TaRuCo2 in P4/mmm (+2.4% uniaxial strain along [100], other dimensions held) was studied in PET-OMAD-S (machine-learned potential), where its energy relative to the unstrained cell equals 8.607 meV/atom and its uniaxial stress, positive in tension equals 8.971 GPa.
Within PBEsol, MnPt3 in P63/mmc is found to have a magnetic moment of 1.06 μB/atom. Experiment gives MnPt3 (Cu3Au type, Pm-3m) a saturation moment per atom of 1.01 μB (0 K, ordered state).
C5H10N2O6 in P2_1, monoclinic (2 GPa) was studied in rVV10, where its theoretical smallest direct gap equals 4.578 eV.
Within SevenNet-0+D3(BJ) (machine-learned potential), Hf4SnS5Se5 in P3m1 is found to have an elastic constant C44 of 11.41 GPa and a Poisson's ratio (Hill average) of 0.265.